DFT results

When Zr3Te (I-4) is calculated with r2SCAN, from the optical spectrum, the ω_p,intra is 1.39 eV.

We ran DFT (r2SCAN) on the (01-18) YSc3Ni4 surface (R-3m) (non-spin-polarized) and found that its surface energy per unit area is 1.32 J/m².

When Sr3Zn3Al (C2/m) is calculated with DFT (r2SCAN) (remark: the magnetic order is undecided), the maximum on-site magnetic moment is 0.02 μB, the spontaneous magnetization is 0.02 T and the absolute DOS spin polarization at E_F is 2 %.

We ran r2SCAN+U with independent particles and r2SCAN+U's gap on wolframite nickel tungsten oxide and found that its Abbe value is 12.8, its spread of the absorption onset energy E_onset between polarisations is 0.06 eV, its IPA optical dielectric constant is 5.67, its linear absorption coefficient at a wavelength of 589 nm is 0.00 per μm and its theoretical maximum solar cell efficiency for a film 30 nm thick is 0.89 %.

When ScTiO (Imma) is calculated with DFT (r2SCAN), the E_form is -2.01 eV atom⁻¹.

We ran hybrid DFT (HSE06) on Al2Se2S (Imm2) and found that its calculated smallest valence-to-conduction band separation at the same k-point is 3.26 eV.

We ran DFT (r2SCAN) on ordered Mg0.2Zn0.8Ag (P4/mmm) and found that its bulk modulus B is 97 GPa.

We ran an optimally tuned hybrid (PBE-based) on SrSiTeO6 (P312) and found that its tuned fraction of short-range exact exchange is 28.9 % and its spread of the WF selected for tuning is 0.91 Å².

We ran PBE0 on FeSi-type RuSi (P213) and found that its net spin moment is 0.00 μB/atom.

We ran r2SCAN+rVV10 on the (010) surface of Tl2Cu2ZrTe4 (C222) and found that its VBM depth below vacuum is 4.11 eV.

When Al2Te4O11 (P21/c) is calculated with DFT (r2SCAN), the calculated smallest valence-to-conduction band separation at the same k-point is 3.28 eV.

We ran DFT (r2SCAN) on ordered In0.5GaAl0.5O3 (Cm) and found that its crystal density is 5.67 g/cm³, its formation energy with respect to competing phases is 47 meV per atom and its cohesive energy of the solid is 5.16 eV atom⁻¹.